First-principles data

We ran DD-RSH-CAM on Sn at the Al position (SnAl) in Al$_3$GaP$_4$ in P$\bar{4}$3m (an ordered alloy) (remark: this method missed its lab check) and found that its highest stable defect charge state is 1 e and its lowest charge state that is stable is 0.00 e.